DFT results

The Hg_{Zn} defect in Zn₂RuZr₃ [P3̄m1, trigonal] (site fraction 1/12) was studied in DFT (PBEsol), where its calculated gap between filled and empty levels equals 0.000 eV. half-Heusler CdNaAs was studied in DFT (r2SCAN), where its calculated gap between filled and empty levels equals 0.000 eV.